Calculated properties

At the r²SCAN level, Ac3Cu2RuO9 (C2/m) shows a Ru–O nearest-neighbor distance of 1.94 Å, a Cu–O nearest-neighbor distance of 1.95 Å and an Ac–O nearest-neighbor distance of 2.67 Å.

At the r²SCAN level, GeTa(PO4)3 (R3c) shows a P–O nearest-neighbor distance of 1.51 Å, a Ge–O nearest-neighbor distance of 1.85 Å and a Ta–O nearest-neighbor distance of 1.94 Å.

At the r²SCAN level, MoCr2Ge (P4_2/mmc) shows a closest Cr–Cr contact distance of 2.33 Å, a closest Mo–Mo contact distance of 2.45 Å and a Cr–Ge nearest-neighbor distance of 2.65 Å.

According to r²SCAN, Sr3TcH7 (P6_3/mmc) has a Tc–H nearest-neighbor distance of 1.80 Å and a Sr–H nearest-neighbor distance of 2.42 Å.

According to r²SCAN, Mg4AlB10 (P6/mmm) has a closest B–B contact distance of 1.76 Å, an Al–B nearest-neighbor distance of 2.36 Å and a Mg–B nearest-neighbor distance of 2.47 Å.

At the r²SCAN level, In2SnGeP4 (Fmm2) shows a Ge–P nearest-neighbor distance of 2.33 Å, an In–P nearest-neighbor distance of 2.55 Å and a Sn–P nearest-neighbor distance of 2.66 Å.

According to r²SCAN, Ca2Ac3NpN6 (P-1) has a Np–N nearest-neighbor distance of 2.08 Å, an Ac–N nearest-neighbor distance of 2.54 Å and a Ca–N nearest-neighbor distance of 2.58 Å.

At the r²SCAN level, Ti4Ir7Ge6 (Im-3m) shows an Ir–Ge nearest-neighbor distance of 2.49 Å and a Ti–Ir nearest-neighbor distance of 2.83 Å.

At the r²SCAN level, Zr3Ni (P4/mmm) shows a Zr–Ni nearest-neighbor distance of 2.78 Å and a closest Zr–Zr contact distance of 3.15 Å.

At the r²SCAN level, SrPt2SnGe (P4/nmm) shows a Pt–Ge nearest-neighbor distance of 2.49 Å, a Pt–Sn nearest-neighbor distance of 2.72 Å and a Sr–Pt nearest-neighbor distance of 3.34 Å.

At the r²SCAN level, YAg4 (I4/m) shows a closest Ag–Ag contact distance of 2.89 Å and an Y–Ag nearest-neighbor distance of 3.02 Å.

According to r²SCAN, MnNi6Rh5 (Immm) has a Ni–Rh nearest-neighbor distance of 2.58 Å and a Mn–Ni nearest-neighbor distance of 2.59 Å.

At the r²SCAN level, VMn2Ga5 (I4/mmm) shows a Mn–Ga nearest-neighbor distance of 2.59 Å and a V–Ga nearest-neighbor distance of 2.76 Å.

At the r2SCAN+rVV10 level, C30H46 (P-1) shows a C–H nearest-neighbor distance of 1.08 Å and a closest C–C contact distance of 1.39 Å.

According to r²SCAN, NaP3O8 (C2/m) has a P–O nearest-neighbor distance of 1.47 Å and a Na–O nearest-neighbor distance of 2.41 Å.

At the r2SCAN+U level, LiNiIrF6 (P4_2nm) shows a Li–F nearest-neighbor distance of 1.99 Å, a Ni–F nearest-neighbor distance of 2.00 Å and an Ir–F nearest-neighbor distance of 2.01 Å.

According to r2SCAN+U+rVV10, KTlFeCl5 (C2/c) has a Fe–Cl nearest-neighbor distance of 2.19 Å, a Tl–Cl nearest-neighbor distance of 2.83 Å and a K–Cl nearest-neighbor distance of 3.05 Å.

According to r²SCAN, Lu2HgS4 (Fd-3m) has a Hg–S nearest-neighbor distance of 2.57 Å and a Lu–S nearest-neighbor distance of 2.68 Å.

At the r²SCAN level, half-Heusler HfCoBi (F-43m) shows a Co–Bi nearest-neighbor distance of 2.66 Å and a Hf–Co nearest-neighbor distance of 2.66 Å.

According to r2SCAN+rVV10, C11H13NO3S (P-1) has a C–H nearest-neighbor distance of 1.08 Å, a C–O nearest-neighbor distance of 1.22 Å, a closest C–C contact distance of 1.38 Å, a C–N nearest-neighbor distance of 1.41 Å and an O–S nearest-neighbor distance of 1.44 Å.

According to r2SCAN+U, KLi2CeCl6 (R3) has a Li–Cl nearest-neighbor distance of 2.49 Å, a Ce–Cl nearest-neighbor distance of 2.78 Å and a K–Cl nearest-neighbor distance of 3.03 Å.

According to r2SCAN+rVV10, TlPbIn2Br6 (R3) has an In–Br nearest-neighbor distance of 2.87 Å, a Pb–Br nearest-neighbor distance of 3.03 Å and a Tl–Br nearest-neighbor distance of 3.26 Å.

At the r²SCAN level, Hf3Rh2CuZn3 (P-62m) shows a Cu–Zn nearest-neighbor distance of 2.47 Å, a Rh–Zn nearest-neighbor distance of 2.70 Å and a Hf–Rh nearest-neighbor distance of 2.73 Å.

At the r²SCAN level, Rh4Pt5Zn (P4/mmm) shows a Pt–Zn nearest-neighbor distance of 2.68 Å and a Rh–Pt nearest-neighbor distance of 2.73 Å.